[HSE06+D3(BJ)] Bi3SbS4Br4 in P1, under biaxial strain of +1.2% in the (100) plane (remark: without LO-TO splitting): highest Γ-point phonon frequency = 334 1/cm
[HSE] CsPSSe2 in Immm, +0.8% uniaxial strain along [100] (remark: without LO-TO splitting): highest Γ-point phonon frequency = 530 1/cm
[r2SCAN+D3(BJ)] TiPt2S6 in C2/m (remark: without LO-TO splitting): highest Γ-point phonon frequency = 360 1/cm
[GGA-PBEsol] half-Heusler HfRhAs (remark: without LO-TO splitting): highest Γ-point phonon frequency = 215 1/cm
[SevenNet-0 (machine-learned potential)] Ir4Cu3 in R3 (remark: without LO-TO splitting): highest Γ-point phonon frequency = 202 1/cm
[r2SCAN+D3(BJ)] Sr3Sc2Ag2O5Se2 in I4/mmm (remark: without LO-TO splitting): highest Γ-point phonon frequency = 764 1/cm
[r²SCAN] RbMg4P2As in P4/mmm (remark: without LO-TO splitting): highest Γ-point phonon frequency = 358 1/cm
[HISS] Pb2SeTe in Pmm2, [010] axis strained uniaxially by +1.6% (remark: without LO-TO splitting): highest Γ-point phonon frequency = 98 1/cm
[GGA-PBEsol] Sn3TaC in Pm-3m (remark: without LO-TO splitting): highest Γ-point phonon frequency = 396 1/cm
[GGA-PBEsol] Hg5S3SeTe in Imm2 (remark: without LO-TO splitting): highest Γ-point phonon frequency = 248 1/cm
[SOGGA] Ca2ScTaO6 in P4/mmm (remark: without LO-TO splitting): highest Γ-point phonon frequency = 886 1/cm
[r²SCAN] Ga3AlP2Sb2 in P3m1, [11-20] axis strained uniaxially by -2% (remark: without LO-TO splitting): highest Γ-point phonon frequency = 430 1/cm
[r²SCAN] Mg3Zr2 in R-3m (remark: without LO-TO splitting): highest Γ-point phonon frequency = 253 1/cm
[GGA-PBEsol] C15 LaRh2 (remark: without LO-TO splitting): highest Γ-point phonon frequency = 247 1/cm
[HSE06+D3] SiF4 in I-43m, P = 6 GPa (remark: without LO-TO splitting): highest Γ-point phonon frequency = 992 1/cm
[r²SCAN] CdGePAs in I212121 (remark: without LO-TO splitting): highest Γ-point phonon frequency = 355 1/cm
[GGA-PBEsol] SrIn5 in P6/mmm (remark: without LO-TO splitting): highest Γ-point phonon frequency = 132 1/cm
[GGA-PBEsol] B19 TiPt, +4.5% strain along [001], no Poisson relaxation (remark: without LO-TO splitting): highest Γ-point phonon frequency = 242 1/cm
[MACE-MPA-0 (machine-learned potential)] LaYMn2Co2P4 in C222 (remark: without LO-TO splitting): highest Γ-point phonon frequency = 335 1/cm
[GGA-PBEsol] Ca4PNBr2 in P2/m (remark: without LO-TO splitting): highest Γ-point phonon frequency = 370 1/cm
[r2SCAN+D3(BJ)] Hf2NbSe2Te4 in P3m1, +1.5% strain along [11-20], no Poisson relaxation (remark: without LO-TO splitting): highest Γ-point phonon frequency = 247 1/cm
[GGA-PBEsol] TlPF6 in R-3, lattice fixed to that of TlAsF6 (remark: without LO-TO splitting): highest Γ-point phonon frequency = 779 1/cm
[PET-OMAD-S (machine-learned potential)] KNa2P in Pmmn (remark: without LO-TO splitting): highest Γ-point phonon frequency = 230 1/cm
[PET-OMat-S (machine-learned potential)] CuTl3As2Se2 in P-4m2 (remark: without LO-TO splitting): highest Γ-point phonon frequency = 171 1/cm